r2SCAN gives Cs2SiCl5F (I4mm, no. 107) an enthalpy of mixing ΔH_mix from the Fm-3m end members Cs2SiF6 and Cs2SiCl6 of 5.765 meV/atom.
LDA predicts that Cs2SiCl3F3 (Fmm2, no. 42) (remark: doubtful: the cell and its end members may not have kept one structure) has an enthalpy of mixing ΔH_mix from the Fm-3m end members Cs2SiF6 and Cs2SiCl6 of 27.92 meV/atom.